Relaxed structures from a DFT study of Ti at the coincidence interface of Rh(111) with β-Si3N4(0001)

They can include metastable forms and reference structures, such as a clean host or a free molecule. Learned potentials proposed many of the starting structures, and made any amorphous part.

A slab (N96Rh125Si72Ti), relaxed in r2SCAN with the first 67 atoms held:
294
Lattice="13.4368 0 0 -6.7184 11.6366 0 0 0 34" pbc="T T F"
N 11.208 1.063 15.329
N 2.041 1.396 15.323
N 6.912 1.42 15.329
N 4.489 4.951 15.323
N 0.187 5.293 15.323
N 8.804 5.268 15.328
N -2.246 8.872 15.328
N 6.876 9.137 15.328
N 2.033 9.157 15.329
Si 5.164 1.599 15.392
Si -1.199 2.487 15.392
Si 9.484 3.669 15.429
Si -1.53 5.523 15.445
Si 5.546 6.323 15.445
Si 2.751 7.554 15.392
Si 5.152 9.348 15.429
Si -1.201 10.26 15.429
Si -4.018 11.432 15.445
N -2.229 3.907 15.501
N 4.496 7.736 15.501
N -2.269 11.634 15.501
N 2.239 3.88 16.629
N 8.957 0.001 16.717
Si 1.521 2.249 16.732
N -0.155 2.424 16.71
N 4.697 2.535 16.71
Si 4.01 4.074 16.732
Si 1.185 5.317 16.732
N 2.175 6.682 16.71
N -4.48 7.759 16.713
Si 10.708 0.245 16.761
Si 7.87 1.396 16.761
N 9.006 2.753 16.848
Si 8.342 6.039 16.802
N 6.59 6.101 16.846
N -1.86 6.539 16.846
Si -2.683 8.087 16.802
Si 7.775 9.151 16.802
Si 1.574 9.999 16.761
N 4.597 10.22 16.848
N -0.169 10.304 16.848
N -4.733 10.638 16.846
Rh 6.217 4.757 18.527
Rh -0.51 6.887 18.527
Rh -5.709 11.633 18.527
Rh 10.272 2.327 18.563
Rh 8.904 4.658 18.646
Rh -1.767 9.263 18.646
Rh 3.595 9.336 18.563
Rh 6.298 9.356 18.646
Rh -0.433 11.614 18.563
Rh -0.466 2.344 18.696
Rh 4.921 2.306 18.696
Rh 2.261 6.99 18.696
Rh 3.647 0.03 18.823
Rh 8.957 0.001 18.842
Rh 11.728 0.05 18.779
Rh 7.529 2.376 18.779
Rh -1.799 4.586 18.823
Rh -3.114 6.835 18.813
Rh 4.869 7.025 18.823
Rh 7.474 7.038 18.813
Rh 0.896 9.214 18.779
Rh -4.362 9.404 18.813
Rh 2.267 2.317 18.878
Rh 0.871 4.637 18.878
Rh 3.578 4.686 18.878
Ti 0.267 7.849 6.279
N -2.225 3.863 6.514
N 4.487 7.77 6.5
N -2.255 11.577 6.52
Si 2.684 7.482 6.597
N 11.189 1.013 6.688
N 1.998 1.39 6.703
N 6.913 1.394 6.703
N 4.49 4.936 6.7
N 8.788 5.309 6.696
N 6.942 9.21 6.712
Si -1.182 10.143 6.75
N 0.12 5.683 6.763
N -1.806 8.556 6.77
N 1.769 8.97 6.815
Si 5.327 1.401 6.948
Si 12.004 2.36 6.947
Si 9.497 3.897 6.95
Si 5.295 6.303 6.939
Si 2.798 0.026 6.969
Si -1.454 5.326 7.031
Si 5.358 9.172 6.966
N 2.2 3.89 8.028
Si 3.969 4.076 8.041
N -4.444 7.778 8.044
Si 10.702 0.161 8.061
Si 7.909 1.392 8.056
Si 1.526 2.271 8.053
N 4.638 2.414 8.146
N -0.246 2.543 8.146
Si 1.217 5.34 8.097
Si 8.265 6.169 8.056
Si -2.698 7.929 8.102
Si 7.929 9.181 8.066
Si 1.51 10.034 8.131
N 2.244 11.616 8.059
N 8.999 2.814 8.159
N 6.503 6.389 8.155
N 2.314 6.682 8.184
N 4.64 10.157 8.164
N -0.228 10.313 8.214
N -4.393 10.562 8.177
N -2.152 6.249 8.255
N 4.472 0.018 9.588
N 11.231 0.982 9.571
N 1.954 1.415 9.575
N 6.96 1.472 9.579
Si 5.206 1.624 9.623
Si -1.217 2.429 9.631
Si 9.414 3.703 9.635
N 11.182 3.86 9.585
N 4.509 4.865 9.569
N 0.219 5.338 9.588
N 8.681 5.297 9.579
Si 5.519 6.307 9.626
Si 2.737 7.575 9.591
N 4.5 7.746 9.573
N -2.206 8.764 9.591
N 1.991 9.172 9.599
N 6.966 9.226 9.584
Si 5.211 9.357 9.635
Si -1.212 10.22 9.63
Si -3.998 11.466 9.644
Si -1.531 5.468 9.692
N 8.956 -0.001 11.022
Si 10.703 0.178 11.022
Si 7.92 1.416 11.024
Si 1.526 2.275 11.021
N -0.229 2.451 11.046
N 4.707 2.464 11.05
N 2.236 3.882 11.016
Si 3.986 4.07 11.018
Si 1.208 5.309 11.027
Si 8.245 6.151 11.029
N 2.238 6.734 11.043
N 8.956 7.758 11.027
Si -2.737 7.953 11.038
Si 7.921 9.178 11.03
Si 1.525 10.027 11.033
N 8.948 2.849 11.063
N -2.02 6.34 11.094
N 6.495 6.321 11.062
N -0.229 10.213 11.068
N 4.71 10.211 11.06
N -4.484 10.606 11.068
N 4.474 0.001 12.52
N 11.213 1.022 12.466
N 1.994 1.411 12.467
N 6.941 1.442 12.471
Si 5.187 1.609 12.494
Si -1.206 2.459 12.496
Si 9.45 3.693 12.513
N -2.24 3.883 12.518
N 4.498 4.906 12.467
N 0.222 5.327 12.473
N 8.721 5.291 12.476
Si -1.528 5.494 12.539
Si 5.52 6.336 12.516
Si 2.731 7.569 12.489
N 4.482 7.756 12.515
N -2.227 8.791 12.482
N 1.998 9.172 12.477
N 6.94 9.196 12.477
Si 5.189 9.361 12.512
Si -1.204 10.223 12.514
Si -3.993 11.447 12.522
N 8.957 0.002 13.936
Si 10.706 0.184 13.911
Si 7.923 1.423 13.911
Si 1.525 2.27 13.908
N -0.227 2.452 13.922
N 4.708 2.46 13.923
N 2.24 3.88 13.92
Si 3.993 4.067 13.907
Si 1.205 5.306 13.91
Si 8.257 6.145 13.923
N 2.237 6.729 13.922
N 8.956 7.758 13.941
Si -2.736 7.962 13.927
Si 7.909 9.171 13.924
Si 1.523 10.031 13.914
N 8.961 2.843 13.954
N 6.508 6.318 13.96
N -2.009 6.36 13.97
N -0.225 10.221 13.957
N 4.699 10.213 13.954
N -4.504 10.6 13.963
Rh 11.618 1.544 20.849
Rh 2.249 8.556 20.85
Rh 0.89 1.524 20.922
Rh 6.286 1.527 20.85
Rh 4.947 3.885 20.922
Rh 0.877 6.217 20.921
Rh 8.921 6.185 20.914
Rh -3.104 8.508 20.913
Rh 4.916 8.554 20.949
Rh 7.617 8.569 20.913
Rh 3.631 1.54 20.979
Rh 8.952 1.556 20.959
Rh -0.479 3.837 20.98
Rh 2.238 3.872 21.032
Rh 7.598 3.89 20.963
Rh 10.287 3.852 20.952
Rh -1.786 6.184 20.962
Rh 3.565 6.249 20.979
Rh 6.25 6.205 20.964
Rh -0.454 8.508 20.964
Rh 0.889 10.849 20.958
Rh -4.467 10.873 20.963
Rh -1.767 10.855 20.953
Rh 3.593 10.857 20.961
Rh 6.292 10.863 20.966
Rh -0.441 0.772 23.133
Rh 2.244 0.773 23.149
Rh 4.942 0.772 23.14
Rh 7.616 0.775 23.129
Rh 10.303 0.767 23.128
Rh 6.266 3.104 23.133
Rh 8.947 3.104 23.144
Rh 11.637 3.083 23.143
Rh -0.449 5.42 23.149
Rh 4.921 5.428 23.148
Rh 10.289 5.416 23.131
Rh 0.89 7.746 23.134
Rh 3.574 7.767 23.14
Rh 6.268 7.768 23.129
Rh 8.957 7.752 23.093
Rh -3.122 10.074 23.132
Rh -0.45 10.068 23.144
Rh 2.234 10.079 23.129
Rh 4.938 10.086 23.145
Rh 0.886 3.099 23.166
Rh 3.585 3.09 23.167
Rh 2.244 5.433 23.165
Rh 7.595 5.434 23.152
Rh -1.791 7.733 23.152
Rh -5.806 10.091 23.155
Rh -0.458 2.318 25.312
Rh 2.241 2.321 25.338
Rh 4.934 2.316 25.312
Rh 7.611 2.316 25.324
Rh 10.294 2.318 25.304
Rh -1.798 4.643 25.324
Rh 0.894 4.646 25.338
Rh 3.58 4.65 25.336
Rh 6.268 4.643 25.323
Rh 8.953 4.648 25.319
Rh -3.144 6.972 25.298
Rh -0.443 6.977 25.323
Rh 2.241 6.987 25.311
Rh 4.925 6.983 25.324
Rh 7.614 6.986 25.297
Rh -4.472 9.298 25.3
Rh -1.789 9.3 25.32
Rh 0.9 9.304 25.324
Rh 3.584 9.31 25.304
Rh 6.272 9.305 25.32
Rh -5.828 11.635 25.324
Rh -3.129 11.627 25.324
Rh -0.444 11.628 25.304
Rh 2.239 11.63 25.312
Rh 4.924 11.635 25.324
Rh 0.895 1.548 27.476
Rh 3.587 1.544 27.479
Rh 6.271 1.544 27.472
Rh 8.955 1.545 27.47
Rh 11.64 1.551 27.471
Rh -0.455 3.874 27.481
Rh 2.239 3.876 27.492
Rh 4.926 3.875 27.475
Rh 7.612 3.878 27.478
Rh 10.298 3.877 27.475
Rh -1.791 6.205 27.46
Rh 0.896 6.205 27.474
Rh 3.584 6.209 27.479
Rh 6.272 6.202 27.46
Rh 8.956 6.206 27.46
Rh -3.139 8.528 27.462
Rh -0.449 8.528 27.479
Rh 2.243 8.533 27.471
Rh 4.927 8.532 27.475
Rh 7.617 8.529 27.463
Rh -4.483 10.858 27.462
Rh -1.791 10.856 27.476
Rh 0.899 10.858 27.471
Rh 3.581 10.862 27.472
Rh 6.271 10.859 27.478
